First-principles data

r²SCAN+rVV10 gives MoCl5 adsorbed on a full inhibitor layer of (dimethylamino)trimethylsilane (bound by SiMe3(NMe2) → SiC5H14N* + ½ H2; 2.0 per nm²), less one molecule per cell, on clean Cu(100) (1.01 nm² of surface per supercell) a shortest distance from the molecule's Cl to the surface's Cu of 2.39 Å, a shortest distance from the molecule's Mo to the surface's Cu of 2.65 Å, a height of the precursor's Mo above the undisturbed layer's top heavy atom of -2.4 Å and a net Bader charge of the adsorbed molecule of -1.47 e.